Simulation summary

Task: estimate the DFT-HSE06 result for a (11-20)-oriented GaCuMn surface [No. 187] (8.1 Å film).
Answer: calculated band gap E_g 0.00 eV

Q: What does HLE17 give for SnMgK2Te4 [No. 121]?
A: The calculated band gap E_g is 1.24 eV.

Q: What does DFT-r2SCAN give for VZr2Te4 [No. 12]?
A: The calculated band gap E_g is 0.00 eV.

Task: estimate the vdW-DF3-opt2 result for a (100)-oriented Cu2Au3Pd3 surface [No. 71] (3.9 Å film).
Answer: calculated band gap E_g 0.00 eV